Simulation summary

* monoclinic La6P5 (space group C2/m): DFT-r2SCAN average volume per atom 29.9 Å³ per atom
* orthorhombic Ca3YZn4 (space group Amm2): DFT-r2SCAN average volume per atom 25.2 Å³ per atom